Relaxed structures from a DFT study of an O vacancy near the interface of SiO2 on Si(001)

They can include metastable forms and reference structures, such as a clean host or a free molecule. Learned potentials proposed many of the starting structures, and made any amorphous part.

A reaction's end (H6O85Si166), relaxed in HSE06:
257
Lattice="12.1738 0 0 0 12.1738 0 -0.3008 0.1299 29.8115" pbc="T T T"
O 0.968 8.319 0.031
O 5.976 6.074 0.128
Si 9.367 11.26 0.119
O 3.825 1.362 0.25
Si 2.462 8.946 0.414
O 10.435 10.123 0.517
Si 2.271 0.918 0.569
Si 4.478 5.56 0.631
Si 5.303 1.905 0.72
Si 7.461 6.618 0.698
Si 11.722 7.682 0.652
Si 7.129 10.559 0.653
Si 11.913 3.904 0.776
Si 9.566 3.293 0.932
O 9.852 0.337 1.002
Si 2.329 10.971 1.703
Si 3.521 7.336 1.839
Si 10.913 9.435 1.946
Si 6.122 0.064 1.952
Si 1.122 2.423 1.981
Si 12.1 5.872 2.008
Si 7.208 8.585 1.961
Si 4.817 3.734 2.064
Si 8.416 4.97 2.067
Si 9.659 1.392 2.238
Si 0.527 10.399 3.19
Si 4.181 11.541 3.168
Si 2.93 3.128 3.333
Si 1.772 6.629 3.278
Si 5.328 7.995 3.261
Si 6.637 4.272 3.42
Si 10.254 5.544 3.415
Si 9.048 9.078 3.354
Si 7.811 0.671 3.459
Si 11.586 1.758 3.466
Si 3.554 1.204 4.578
Si 1.134 8.53 4.567
Si 10.884 3.658 4.708
Si 2.372 4.902 4.74
Si 5.994 6.162 4.66
Si 4.755 9.785 4.652
Si 8.448 10.943 4.693
Si -0.042 12.089 4.745
Si 7.205 2.468 4.801
Si 9.659 7.329 4.786
Si 1.79 0.587 6.034
Si 5.338 1.811 6.038
Si 11.532 7.948 6.042
Si 2.937 9.132 5.998
Si 6.6 10.345 6.031
Si 9.07 3.051 6.09
Si 0.53 4.279 6.063
Si 4.208 5.506 6.06
Si 7.805 6.713 6.077
Si 10.268 11.532 6.066
Si 9.675 1.205 7.41
Si 1.154 2.428 7.387
Si 4.783 3.649 7.4
Si 8.436 4.877 7.427
Si -0.066 6.106 7.408
Si 3.572 7.326 7.402
Si 7.209 8.534 7.428
Si 10.886 9.731 7.437
Si 2.366 10.943 7.4
Si 5.992 12.171 7.396
Si 7.831 0.607 8.746
Si 11.502 1.826 8.755
Si 2.969 3.04 8.763
Si 6.61 4.239 8.773
Si 10.278 5.487 8.763
Si 1.759 6.686 8.769
Si 5.395 7.91 8.787
Si 9.05 9.114 8.787
Si 0.538 10.366 8.772
Si 4.182 11.545 8.768
Si 3.575 1.208 10.124
Si 7.243 2.423 10.128
Si 10.903 3.655 10.121
Si 2.376 4.853 10.135
Si 5.993 6.06 10.143
Si 9.644 7.27 10.144
Si 1.129 8.516 10.101
Si 4.796 9.738 10.137
Si 8.445 10.967 10.114
Si -0.068 12.196 10.131
Si 1.749 0.619 11.503
Si 5.415 1.803 11.474
Si 9.072 3.056 11.481
Si 0.57 4.22 11.496
Si 4.18 5.453 11.531
Si 7.823 6.639 11.515
Si 11.487 7.887 11.462
Si 2.953 9.104 11.45
Si 6.627 10.363 11.481
Si 10.269 11.589 11.47
Si 9.691 1.253 12.846
Si -0.024 6.06 12.809
Si 7.207 8.509 12.798
Si 10.843 9.725 12.774
Si 2.333 10.916 12.787
Si 1.179 2.422 12.931
Si 4.82 3.598 12.866
Si 8.447 4.82 12.918
Si 3.54 7.311 12.851
Si 6.03 12.183 12.866
Si 9.014 9.148 14.132
Si 0.502 10.261 14.112
Si 4.15 11.519 14.132
Si 7.873 0.689 14.219
Si 10.361 5.457 14.17
Si 1.75 6.652 14.245
Si 5.381 7.944 14.157
Si 11.491 1.82 14.27
Si 3.058 2.97 14.295
Si 6.593 4.185 14.297
Si 9.753 7.342 15.427
Si 5.988 6.139 15.486
Si 4.78 9.748 15.537
Si 8.42 10.989 15.497
Si -0.124 12.042 15.486
Si 3.593 1.059 15.63
Si 10.927 3.681 15.638
Si 2.516 4.856 15.597
Si 1.045 8.474 15.573
Si 7.172 2.356 15.779
Si 7.952 6.589 16.642
Si 2.837 9.314 16.802
Si 6.442 10.894 16.771
Si 1.782 12.228 16.815
Si 8.902 3.561 16.905
Si 0.688 4.307 16.919
Si 10.326 11.213 16.858
Si 5.54 1.009 17
Si 4.317 5.546 17.006
Si 11.296 8.241 16.975
O 8.271 5.058 17.121
O 2.343 10.778 17.321
O 10.764 9.73 17.442
O 0.45 5.757 17.612
H 4.808 4.326 17.712
O 7.876 7.64 17.894
H 10.089 12.096 18.027
O 1.049 3.299 18.144
O 3.093 8.399 18.145
O 1.279 0.719 18.213
O 6.868 10.151 18.183
O 9.297 3.192 18.45
Si 11.656 6.576 18.623
Si 4.164 7.279 18.636
Si 7.044 8.67 18.813
O 10.365 5.641 18.935
O 5.563 8.044 18.947
Si 1.589 2.068 19.025
Si 4.603 1.323 19.204
O 3.197 2.17 19.214
Si 9.737 4.291 19.571
O 4.318 12.016 19.837
O 0.31 6.803 19.991
O 3.728 6.715 20.111
O 5.601 2.138 20.184
O 7.86 8.844 20.197
O 0.787 1.992 20.428
O 10.868 3.567 20.44
O 8.479 4.737 20.454
H 2.089 11.079 20.607
O 6.12 5.781 20.755
O 10.547 0.987 21.055
O 7.954 1.45 21.063
Si 11.534 2.28 21.128
H 2.358 8.258 21.116
Si 3.429 11.415 21.078
O 8.772 11.164 21.159
Si 4.738 6.379 21.347
Si 6.533 2.058 21.5
Si 7.299 4.975 21.503
Si 8.091 9.743 21.527
Si 9.116 0.49 21.635
Si 0.467 7.184 21.55
O 1.632 8.281 21.74
O 4.115 10.091 21.707
O 11.236 7.814 22.013
O 6.75 3.557 22.054
O 3.348 0.373 22.232
O 4.068 5.229 22.247
O 5.061 7.722 22.176
O 6.647 9.913 22.217
O 0.756 5.872 22.473
O 9.06 9.049 22.598
Si 5.206 9.282 22.569
O 5.842 1.154 22.661
O 11.752 2.689 22.675
O 7.743 5.867 22.782
O 9.077 0.627 23.249
Si 4.319 1.178 23.231
O 3.837 2.712 23.191
O 9.894 4.556 23.174
Si 10.319 8.291 23.234
Si 3.861 4.275 23.528
Si 10.995 3.56 23.806
Si 8.931 5.66 23.858
Si 1.054 5.457 24.009
O 2.425 4.642 24.141
O 9.75 7.03 24.081
O 11.214 9.201 24.231
O 5.013 9.433 24.176
O 11.319 0.264 24.471
Si 9.883 0.986 24.594
O -0.097 4.467 24.583
O 5.015 4.542 24.635
O 4.24 0.49 24.703
O 10.174 2.565 24.776
O 1.134 6.777 24.923
O 1.703 12.006 24.992
O 4.794 7.072 25.141
O 8.389 5.129 25.275
Si 5.433 8.521 25.452
O 7.054 8.512 25.635
Si 0.225 12.171 25.627
Si 3.09 0.126 25.784
Si 4.932 5.624 25.833
Si 11.159 9.399 25.844
O 9.081 0.478 25.883
O 9.579 9.421 26.149
O -0.26 10.768 26.307
Si 1.123 7.404 26.409
O 2.26 8.551 26.486
O 0.319 1.319 26.598
O 11.87 8.151 26.607
Si 7.74 5.093 26.746
O 3.671 5.214 26.733
O 6.264 5.737 26.724
Si 8.059 9.285 26.652
O 2.91 1.412 26.757
O 7.467 10.784 26.812
O 3.313 11.029 26.751
O 4.808 9 26.87
O 7.461 3.579 27.215
Si 8.303 12.12 27.177
Si 3.315 9.497 27.258
Si 1.558 1.937 27.484
O 1.386 6.208 27.488
O 1.739 3.558 27.633
O 7.308 1.063 27.757
Si 2.47 5.018 27.779
O 8.705 5.916 27.757
O 8.14 8.5 28.062
Si 7.299 2.532 28.424
O 9.33 11.728 28.363
Si 8.722 7.173 28.808
O 3.004 9.38 28.845
O 1.282 1.225 28.913
H -0.165 4.263 29.177
O 3.151 5.215 29.241
H 6.031 10.47 29.23
O 5.906 2.584 29.265
O 10.251 7.436 29.345
O 8.563 2.83 29.376
